Calculated properties

With rev-vdW-DF2, we obtain for cotunnite-type SnCl2 [Pnma] (+4.5% biaxial strain in the (100) plane, other dimensions held) a hole mass (harmonic mean over directions) of 1.356 m_e, an energy relative to the unstrained cell of 13.15 meV/atom and a mean in-plane stress, positive in tension of 1.826 GPa.
Calculations on In<sub>5</sub>AlP<sub>3</sub>As<sub>3</sub> [P3m1, No. 156] (under +1.8% shear between [11-20] and [1-100]) with DFT (PBEsol) (remark: doubtful: the gap is so narrow that the bands may be inverted) yield a hole mass (harmonic mean over directions) of 0.070 m_e.